First-principles data

Ag3Al (11-20) surface (R-3m, rhombohedral), 5.8 Å thick film by LDA (remark: doubtful) → near-Fermi-level density of states (DOS, window half-width ≈ 0.2 eV) 0.392 states/eV per atom